First-principles data

| compound | space group | theory | theoretical band gap [eV] |
|---|---|---|---|
| strontium dicarbide | No. 152 | HSE06 | 3.9 |